r2SCAN + SOC run on Zn₃ScP₃ [No. 194] (remark: The undoped crystal's own electrons and holes change the coefficient by 10 μV/K or more up to 10¹⁹ per cm³ at 600 K and up to 10²⁰ at 900 K, and the second set's often at heavier doping and lower temperature too. Those values hang on the gap, and on giving electrons and holes the same relaxation time. r2SCAN usually makes a gap too narrow) finished: undoped electrical conductivity over relaxation time along the c axis at 300 K = 0.0044 ×10¹⁸ per Ω m s
r2SCAN + SOC run on SrLaAuS3 [Cmcm] finished: ratio of a-axis electrical conductivity to relaxation time at 900 K without doping = 5.6e-05 ×10¹⁸ per Ω m s, undoped electrical conductivity over relaxation time along the b axis at 900 K = 3.1e-05 ×10¹⁸ per Ω m s, undoped electrical conductivity over relaxation time along the c axis at 900 K = 3.4e-05 ×10¹⁸ per Ω m s
r2SCAN + SOC run on AuNa₃O₂ [No. 136] (remark: The holes are so heavy that they may hop rather than move in bands, which the calculation assumes) finished: ratio of a-axis electrical conductivity to relaxation time at 900 K without doping = 5.1e-05 ×10¹⁸ per Ω m s, undoped electrical conductivity over relaxation time along the c axis at 900 K = 5.7e-05 ×10¹⁸ per Ω m s
HSE06 + SOC run on FeAs₄ [No. 12] finished: σ/τ (undoped, best-conducting axis, 300 K) = 1.1e-05 ×10¹⁸ per Ω m s, σ/τ (undoped, best-conducting axis, 600 K) = 0.023 ×10¹⁸ per Ω m s, σ/τ (undoped, best-conducting axis, 900 K) = 0.40 ×10¹⁸ per Ω m s, σ2/τ (undoped, 300 K) = 2.3e-06 ×10¹⁸ per Ω m s, σ2/τ (undoped, 600 K) = 0.0045 ×10¹⁸ per Ω m s, σ2/τ (undoped, 900 K) = 0.076 ×10¹⁸ per Ω m s
r2SCAN + SOC run on copper silver sulfide (AgCuS) [No. 62] (remark: The undoped crystal's own electrons and holes change the coefficient by 10 μV/K or more up to 10¹⁸ per cm³ at 600 K and up to 10¹⁹ at 900 K, and the second set's often at heavier doping and lower temperature too. Those values, of which some even have their sign reversed, hang on the gap, and on giving electrons and holes the same relaxation time. r2SCAN usually makes a gap too narrow) finished: undoped electrical conductivity over relaxation time along the c axis at 300 K = 5.8e-06 ×10¹⁸ per Ω m s
r2SCAN + SOC run on In₂BaO₄ [No. 14] finished: σ/τ (undoped, best-conducting axis, 900 K) = 0.00011 ×10¹⁸ per Ω m s, σ2/τ (undoped, 900 K) = 8.3e-05 ×10¹⁸ per Ω m s, intrinsic conductivity per relaxation time σ/τ at 900 K along the least conductive axis = 7.8e-05 ×10¹⁸ per Ω m s
HSE06 + SOC run on CuC₂NH₂Br [No. 2] finished: σ/τ (undoped, best-conducting axis, 900 K) = 7.8e-05 ×10¹⁸ per Ω m s, σ2/τ (undoped, 900 K) = 2.8e-05 ×10¹⁸ per Ω m s, intrinsic conductivity per relaxation time σ/τ at 900 K along the least conductive axis = 2.6e-06 ×10¹⁸ per Ω m s
r2SCAN + SOC run on yttrium diselenide (YSe₂) [No. 14] (remark: The undoped crystal's own electrons and holes change the coefficient by 10 μV/K or more up to 10¹⁹ per cm³ at 600 K and up to 10¹⁹ at 900 K, and the second set's often at heavier doping and lower temperature too. Those values hang on the gap, and on giving electrons and holes the same relaxation time. r2SCAN usually makes a gap too narrow. HSE06 gives these bands a gap of 0.54 eV) finished: intrinsic conductivity per relaxation time σ/τ at 600 K along the least conductive axis = 0.15 ×10¹⁸ per Ω m s
HSE06 + SOC run on Pt₄SeS₃ [No. 115] finished: ratio of a-axis electrical conductivity to relaxation time at 600 K without doping = 7.6e-06 ×10¹⁸ per Ω m s, undoped electrical conductivity over relaxation time along the c axis at 600 K = 6.6e-06 ×10¹⁸ per Ω m s
r2SCAN + SOC run on CdGa4As4Se [R3m] (remark: The undoped crystal's own electrons and holes change the coefficient by 10 μV/K or more up to 10¹⁸ per cm³ at 900 K, and the second set's often at heavier doping and lower temperature too. Those values hang on the gap, and on giving electrons and holes the same relaxation time. r2SCAN usually makes a gap too narrow. HSE06 gives these bands a gap of 1.04 eV) finished: ratio of a-axis electrical conductivity to relaxation time at 300 K without doping = 3.5e-06 ×10¹⁸ per Ω m s, undoped electrical conductivity over relaxation time along the c axis at 300 K = 2.5e-06 ×10¹⁸ per Ω m s
r2SCAN + SOC run on titanium aluminium carbide 312 (Ti₃AlC₂) [No. 194] (remark: The undoped crystal's own electrons and holes change the coefficient by 10 μV/K or more up to 10²¹ per cm³ at 300 K, up to 10²¹ at 600 K and up to 10²¹ at 900 K, and the second set's often at heavier doping and lower temperature too. Those values hang on the overlap, and on giving electrons and holes the same relaxation time. r2SCAN can close a real gap. HSE06 gives these bands no gap) finished: undoped electrical conductivity over relaxation time along the c axis at 300 K = 57 ×10¹⁸ per Ω m s, undoped electrical conductivity over relaxation time along the c axis at 600 K = 62 ×10¹⁸ per Ω m s, undoped electrical conductivity over relaxation time along the c axis at 900 K = 68 ×10¹⁸ per Ω m s
r2SCAN + SOC run on Bi₂Ba₃O₆ [No. 139] (remark: The undoped crystal's own electrons and holes change the coefficient by 10 μV/K or more up to 10¹⁸ per cm³ at 600 K and up to 10¹⁹ at 900 K, and the second set's often at heavier doping and lower temperature too. Those values hang on the gap, and on giving electrons and holes the same relaxation time. r2SCAN usually makes a gap too narrow. HSE06 gives these bands a gap of 1.00 eV) finished: ratio of a-axis electrical conductivity to relaxation time at 300 K without doping = 2.4e-05 ×10¹⁸ per Ω m s, undoped electrical conductivity over relaxation time along the c axis at 300 K = 2.3e-07 ×10¹⁸ per Ω m s
r2SCAN + SOC run on Sr2CdUO6 [P21/c] finished: relaxation-time-normalized electrical conductivity of the undoped crystal at 900 K = 0.00020 ×10¹⁸ per Ω m s
r2SCAN + SOC run on C₁₁H₉CuIN₃O [No. 2] (remark: The undoped crystal's own electrons and holes change the coefficient by 10 μV/K or more up to 10¹⁹ per cm³ at 900 K, and the second set's often at heavier doping and lower temperature too. Those values, of which some even have their sign reversed, hang on the gap, and on giving electrons and holes the same relaxation time. r2SCAN usually makes a gap too narrow. HSE06 gives these bands a gap of 2.62 eV; The holes are so heavy that they may hop rather than move in bands, which the calculation assumes) finished: relaxation-time-normalized electrical conductivity of the undoped crystal at 600 K = 1.8e-05 ×10¹⁸ per Ω m s
r2SCAN + SOC run on CuYO₃ [No. 57] (remark: The undoped crystal's own electrons and holes change the coefficient by 10 μV/K or more up to 10¹⁸ per cm³ at 900 K, and the second set's often at heavier doping and lower temperature too. Those values hang on the gap, and on giving electrons and holes the same relaxation time. r2SCAN usually makes a gap too narrow) finished: ratio of a-axis electrical conductivity to relaxation time at 600 K without doping = 1.9e-05 ×10¹⁸ per Ω m s, undoped electrical conductivity over relaxation time along the b axis at 600 K = 2.4e-05 ×10¹⁸ per Ω m s, undoped electrical conductivity over relaxation time along the c axis at 600 K = 9e-05 ×10¹⁸ per Ω m s
r2SCAN + SOC run on Ag₆SrF₈ [No. 148] (remark: The undoped crystal's own electrons and holes change the coefficient by 10 μV/K or more up to 10¹⁸ per cm³ at 600 K and up to 10¹⁹ at 900 K, and the second set's often at heavier doping and lower temperature too. Those values, of which some even have their sign reversed, hang on the gap, and on giving electrons and holes the same relaxation time. r2SCAN usually makes a gap too narrow. HSE06 gives these bands a gap of 2.39 eV; The holes are so heavy that they may hop rather than move in bands, which the calculation assumes) finished: relaxation-time-normalized electrical conductivity of the undoped crystal at 600 K = 0.00035 ×10¹⁸ per Ω m s
r2SCAN + SOC run on CuYCaTe₂Se [No. 63] (remark: The undoped crystal's own electrons and holes change the coefficient by 10 μV/K or more up to 10¹⁹ per cm³ at 900 K, and the second set's often at heavier doping and lower temperature too. Those values hang on the gap, and on giving electrons and holes the same relaxation time. r2SCAN usually makes a gap too narrow. HSE06 gives these bands a gap of 1.01 eV) finished: ratio of a-axis electrical conductivity to relaxation time at 300 K without doping = 2.8e-06 ×10¹⁸ per Ω m s, undoped electrical conductivity over relaxation time along the b axis at 300 K = 1.4e-06 ×10¹⁸ per Ω m s
r2SCAN + SOC run on Ge₇Si₂₅ [No. 1] (remark: The undoped crystal's own electrons and holes change the coefficient by 10 μV/K or more up to 10¹⁸ per cm³ at 600 K and up to 10¹⁹ at 900 K, and the second set's often at heavier doping and lower temperature too. Those values hang on the gap, and on giving electrons and holes the same relaxation time. r2SCAN usually makes a gap too narrow. HSE06 gives these bands a gap of 1.03 eV) finished: intrinsic conductivity per relaxation time σ/τ at 300 K along the least conductive axis = 3.7e-06 ×10¹⁸ per Ω m s, intrinsic conductivity per relaxation time σ/τ at 900 K along the least conductive axis = 0.18 ×10¹⁸ per Ω m s
HSE06 + SOC run on AuCu₂SbS₄ [No. 121] finished: ratio of a-axis electrical conductivity to relaxation time at 300 K without doping = 0.0020 ×10¹⁸ per Ω m s, ratio of a-axis electrical conductivity to relaxation time at 600 K without doping = 0.13 ×10¹⁸ per Ω m s, ratio of a-axis electrical conductivity to relaxation time at 900 K without doping = 0.69 ×10¹⁸ per Ω m s, undoped electrical conductivity over relaxation time along the c axis at 300 K = 0.0032 ×10¹⁸ per Ω m s, undoped electrical conductivity over relaxation time along the c axis at 600 K = 0.18 ×10¹⁸ per Ω m s, undoped electrical conductivity over relaxation time along the c axis at 900 K = 0.84 ×10¹⁸ per Ω m s
r2SCAN + SOC run on anorpiment (arsenious sulfide) [No. 2] finished: relaxation-time-normalized electrical conductivity of the undoped crystal at 900 K = 2.4e-05 ×10¹⁸ per Ω m s
r2SCAN + SOC run on ZrBaN₂ [No. 129] finished: relaxation-time-normalized electrical conductivity of the undoped crystal at 600 K = 9.8e-06 ×10¹⁸ per Ω m s
r2SCAN + SOC run on In2Sn3S7 [P21/m] (remark: The undoped crystal's own electrons and holes change the coefficient by 10 μV/K or more up to 10¹⁸ per cm³ at 600 K and up to 10¹⁹ at 900 K, and the second set's often at heavier doping and lower temperature too. Those values hang on the gap, and on giving electrons and holes the same relaxation time. r2SCAN usually makes a gap too narrow. HSE06 gives these bands a gap of 1.02 eV) finished: relaxation-time-normalized electrical conductivity of the undoped crystal at 300 K = 4.9e-06 ×10¹⁸ per Ω m s
HSE06 + SOC run on Al₂Ba₃P₄ [No. 62] finished: ratio of a-axis electrical conductivity to relaxation time at 900 K without doping = 5.7e-05 ×10¹⁸ per Ω m s, undoped electrical conductivity over relaxation time along the b axis at 900 K = 1.7e-05 ×10¹⁸ per Ω m s
HSE06 + SOC run on RhTiAs [No. 216] finished: relaxation-time-normalized electrical conductivity of the undoped crystal at 900 K = 0.00094 ×10¹⁸ per Ω m s
r2SCAN + SOC run on GeSi₂S₆ [No. 15] finished: σ/τ (undoped, best-conducting axis, 900 K) = 3.2e-05 ×10¹⁸ per Ω m s, σ2/τ (undoped, 900 K) = 1.2e-05 ×10¹⁸ per Ω m s, intrinsic conductivity per relaxation time σ/τ at 900 K along the least conductive axis = 5.9e-06 ×10¹⁸ per Ω m s
r2SCAN + SOC run on IGZO (ZnInGaO₄) [No. 160] finished: ratio of a-axis electrical conductivity to relaxation time at 900 K without doping = 0.00020 ×10¹⁸ per Ω m s, undoped electrical conductivity over relaxation time along the c axis at 900 K = 0.00018 ×10¹⁸ per Ω m s
HSE06 + SOC run on Fe₄TiSi₃ [No. 123] finished: ratio of a-axis electrical conductivity to relaxation time at 600 K without doping = 0.00056 ×10¹⁸ per Ω m s, ratio of a-axis electrical conductivity to relaxation time at 900 K without doping = 0.042 ×10¹⁸ per Ω m s, undoped electrical conductivity over relaxation time along the c axis at 600 K = 0.00014 ×10¹⁸ per Ω m s, undoped electrical conductivity over relaxation time along the c axis at 900 K = 0.0095 ×10¹⁸ per Ω m s
HSE06 + SOC run on cadmium monoxide (CdO) [No. 160] finished: ratio of a-axis electrical conductivity to relaxation time at 600 K without doping = 0.00025 ×10¹⁸ per Ω m s, ratio of a-axis electrical conductivity to relaxation time at 900 K without doping = 0.014 ×10¹⁸ per Ω m s, undoped electrical conductivity over relaxation time along the c axis at 600 K = 0.00024 ×10¹⁸ per Ω m s, undoped electrical conductivity over relaxation time along the c axis at 900 K = 0.013 ×10¹⁸ per Ω m s
r2SCAN + SOC run on Ga₇Se₁₀ [No. 155] (remark: The holes are so heavy that they may hop rather than move in bands, which the calculation assumes) finished: ratio of a-axis electrical conductivity to relaxation time at 900 K without doping = 2.2e-05 ×10¹⁸ per Ω m s, undoped electrical conductivity over relaxation time along the c axis at 900 K = 3.9e-05 ×10¹⁸ per Ω m s
r2SCAN + SOC run on Ba3Si4P6 [P21/m] (remark: The undoped crystal's own electrons and holes change the coefficient by 10 μV/K or more up to 10¹⁹ per cm³ at 900 K, and the second set's often at heavier doping and lower temperature too. Those values hang on the gap, and on giving electrons and holes the same relaxation time. r2SCAN usually makes a gap too narrow. HSE06 gives these bands a gap of 1.08 eV) finished: σ/τ (undoped, best-conducting axis, 300 K) = 3.9e-06 ×10¹⁸ per Ω m s, σ2/τ (undoped, 300 K) = 1.6e-06 ×10¹⁸ per Ω m s, intrinsic conductivity per relaxation time σ/τ at 300 K along the least conductive axis = 1.4e-06 ×10¹⁸ per Ω m s
r2SCAN + SOC run on PtSi3P2 [P1] (remark: The undoped crystal's own electrons and holes change the coefficient by 10 μV/K or more up to 10¹⁹ per cm³ at 900 K, and the second set's often at heavier doping and lower temperature too. Those values hang on the gap, and on giving electrons and holes the same relaxation time. r2SCAN usually makes a gap too narrow. HSE06 gives these bands a gap of 1.00 eV) finished: σ/τ (undoped, best-conducting axis, 300 K) = 3.3e-06 ×10¹⁸ per Ω m s, σ2/τ (undoped, 300 K) = 3e-06 ×10¹⁸ per Ω m s
HSE06 + SOC run on B₆C [No. 166] finished: ratio of a-axis electrical conductivity to relaxation time at 300 K without doping = 0.57 ×10¹⁸ per Ω m s, ratio of a-axis electrical conductivity to relaxation time at 600 K without doping = 5.0 ×10¹⁸ per Ω m s, ratio of a-axis electrical conductivity to relaxation time at 900 K without doping = 12 ×10¹⁸ per Ω m s, undoped electrical conductivity over relaxation time along the c axis at 300 K = 0.30 ×10¹⁸ per Ω m s, undoped electrical conductivity over relaxation time along the c axis at 600 K = 2.6 ×10¹⁸ per Ω m s, undoped electrical conductivity over relaxation time along the c axis at 900 K = 6.1 ×10¹⁸ per Ω m s